Computed values

amorphous ternary oxide containing indium and zinc in a mole ratio of 5 to 1, In atom (bonded to 6 O at 2.17 to 2.29 Å), pristine, quenched model 2; LAK on r²SCAN geometries (remark: such values missed their lab check, which had only other elements; a learned potential made the glass); C_Q(¹¹⁵In): -136 MHz
In<sub>2</sub>O<sub>3</sub> (amorphous), In atom (bonded to 6 O at 2.05 to 2.34 Å), pristine, quenched model 3; r2SCAN (remark: such values missed their lab check, which had only other elements; a learned potential made the glass); C_Q(¹¹⁵In): 221 MHz; EFG asymmetry parameter η: 0.15
amorphous InGaZnO<sub>4</sub> with a low mass density of 5.24 g cm⁻³, In atom (bonded to 5 O; to 6 O without the defect; 3.16 Å from the defect) at interstitial H (charge +1; as a hydroxyl; nearest metals Ga at 2.4 Å, Zn at 2.5 Å, In at 2.9 Å, Zn at 2.9 Å and Zn at 3.0 Å); r2SCAN (remark: such values missed their lab check, which had only other elements; a learned potential made the glass; includes a lasting rearrangement of the glass); C_Q(¹¹⁵In): 150 MHz; EFG asymmetry parameter η: 0.20
amorphous In-Ga-Zn oxide (In:Ga:Zn = 4:1:1), In atom (bonded to 5 O at 2.06 to 2.24 Å), defect-free, quenched sample 1; r2SCAN (remark: such values missed their lab check, which had only other elements; a learned potential made the glass); C_Q(¹¹⁵In): 282 MHz; EFG asymmetry parameter η: 0.23
a-InGaZnO (In:Ga:Zn = 4:2:3), In atom (bonded to 5 O; 3.49 Å from the defect) at interstitial H (charge -1; as a hydroxyl; nearest metals Zn at 2.5 Å, In at 2.5 Å, In at 2.5 Å, In at 2.7 Å and Zn at 2.9 Å); HSE06 on r²SCAN geometries (remark: such values missed their lab check, which had only other elements; a learned potential made the glass; it may ionize in a larger cell; metals trap two of the electrons, and in HSE06 such forms are almost never as stable as charge +1); C_Q(¹¹⁵In): -255 MHz
amorphous In-Ga-Zn oxide (In:Ga:Zn = 3:2:1), In atom (bonded to 6 O at 2.13 to 2.26 Å), defect-free, quenched sample 2; r2SCAN (remark: such values missed their lab check, which had only other elements; a learned potential made the glass); C_Q(¹¹⁵In): -65 MHz; EFG asymmetry parameter η: 0.75
amorphous ternary oxide containing indium and gallium in a mole ratio of 3 to 1, In atom (bonded to 6 O at 2.15 to 2.33 Å), pristine, quenched model 1; LAK on r²SCAN geometries (remark: such values missed their lab check, which had only other elements; a learned potential made the glass); C_Q(¹¹⁵In): 152 MHz
amorphous ternary oxide containing indium and gallium in a mole ratio of 1 to 1, In atom (bonded to 6 O; 3.77 Å from the defect) at interstitial H (charge +1; as a hydroxyl; nearest metals Ga at 2.5 Å, Ga at 2.6 Å, In at 2.7 Å, In at 3.0 Å and In at 3.0 Å); r2SCAN (remark: such values missed their lab check, which had only other elements; a learned potential made the glass); C_Q(¹¹⁵In): 306 MHz; EFG asymmetry parameter η: 0.53
a-InGaZnO (In:Ga:Zn = 3:1:2), In atom (bonded to 5 O; to 6 O without the defect; 2.48 Å from the defect) at an O vacancy (charge +2; the missing O was bonded to 3 In and 1 Zn; nearest metals In at 2.4 Å, In at 2.5 Å, In at 2.6 Å, Zn at 2.8 Å and In at 3.5 Å); HSE06 on r²SCAN geometries (remark: such values missed their lab check, which had only other elements; a learned potential made the glass); C_Q(¹¹⁵In): -140 MHz
a-InGaZnO (In:Ga:Zn = 5:1:3), In atom (bonded to 6 O at 2.11 to 2.34 Å), pristine, quenched model 4; r2SCAN (remark: such values missed their lab check, which had only other elements; a learned potential made the glass); C_Q(¹¹⁵In): -181 MHz; EFG asymmetry parameter η: 0.12
a-InGaZnO (In:Ga:Zn = 3:1:1), In atom (bonded to 5 O; 3.45 Å from the defect) at an O vacancy (charge 0; the missing O was bonded to 1 In and 2 Ga; nearest metals Ga at 1.6 Å, In at 1.7 Å, Ga at 2.4 Å, Zn at 2.6 Å and In at 3.4 Å); HSE06 on r²SCAN geometries (remark: such values missed their lab check, which had only other elements; a learned potential made the glass); C_Q(¹¹⁵In): -232 MHz
amorphous ternary oxide containing indium and zinc in a mole ratio of 1 to 1, In atom (bonded to 5 O at 2.08 to 2.22 Å), pristine, quenched model 4; LAK on r²SCAN geometries (remark: such values missed their lab check, which had only other elements; a learned potential made the glass); C_Q(¹¹⁵In): 354 MHz
amorphous In-Ga-Zn oxide (In:Ga:Zn = 1:1:2), In atom (bonded to 5 O; 2.34 Å from the defect) at an O vacancy (charge +2; the missing O was bonded to 1 In, 1 Ga and 2 Zn; nearest metals Zn at 1.8 Å, In at 2.3 Å, Zn at 2.5 Å, Zn at 3.0 Å and Ga at 3.1 Å); r2SCAN (remark: such values missed their lab check, which had only other elements; a learned potential made the glass; includes a lasting rearrangement of the glass); C_Q(¹¹⁵In): 396 MHz; EFG asymmetry parameter η: 0.26
amorphous In-Ga-Zn oxide (In:Ga:Zn = 2:3:1), In atom (bonded to 6 O at 2.07 to 2.29 Å), defect-free, quenched sample 1; r2SCAN (remark: such values missed their lab check, which had only other elements; a learned potential made the glass); C_Q(¹¹⁵In): 96 MHz; EFG asymmetry parameter η: 0.65
amorphous In-Ga-Zn oxide (In:Ga:Zn = 2:1:1), In atom (with a share of the trapped electrons; neighbours O at 2.14, 2.20, 2.26, 2.26 and 2.40 Å; nearest metal Zn at 2.85 Å; 2.25 Å from the defect) at an O vacancy (charge 0; the missing O was bonded to 2 In, 1 Ga and 1 Zn; nearest metals Zn at 1.4 Å, In at 2.3 Å, In at 2.4 Å, Ga at 2.4 Å and Zn at 3.5 Å); LAK on r²SCAN geometries (remark: such values missed their lab check, which had only other elements; a learned potential made the glass; it may ionize in a larger cell); C_Q(¹¹⁵In): -244 MHz; EFG asymmetry parameter η: 0.59
amorphous ternary oxide containing indium and gallium in a mole ratio of 2 to 1, In atom (bonded to 6 O; 3.59 Å from the defect) at an O vacancy (charge +2; the missing O was bonded to 2 In and 2 Ga; nearest metals Ga at 2.2 Å, In at 2.6 Å, In at 2.7 Å, Ga at 2.7 Å and Ga at 3.4 Å); HSE06 on r²SCAN geometries (remark: such values missed their lab check, which had only other elements; a learned potential made the glass); C_Q(¹¹⁵In): -168 MHz
a-InGaZnO (In:Ga:Zn = 10:1:1), In atom (bonded to 5 O; 2.64 Å from the defect) at interstitial H (charge +1; as a hydroxyl; nearest metals In at 2.6 Å, In at 2.7 Å, In at 2.8 Å, Ga at 3.0 Å and In at 3.2 Å); r2SCAN (remark: such values missed their lab check, which had only other elements; a learned potential made the glass); C_Q(¹¹⁵In): 229 MHz; EFG asymmetry parameter η: 0.70
amorphous In-Ga-Zn oxide (In:Ga:Zn = 2:1:2), In atom (bonded to 6 O at 2.11 to 2.28 Å), defect-free, quenched sample 4; HSE06 on r²SCAN geometries (remark: such values missed their lab check, which had only other elements; a learned potential made the glass); C_Q(¹¹⁵In): 154 MHz
a-InGaZnO (In:Ga:Zn = 2:2:1), In atom (bonded to 5 O and 1 H; to 5 O without the defect; 2.02 Å from the defect) at interstitial H (charge -1; as H on metal; nearest metals Ga at 1.8 Å, In at 2.0 Å, In at 2.7 Å, In at 3.0 Å and Ga at 3.0 Å); r2SCAN (remark: such values missed their lab check, which had only other elements; a learned potential made the glass; usually not the lowest form at this charge); C_Q(¹¹⁵In): 229 MHz; EFG asymmetry parameter η: 0.81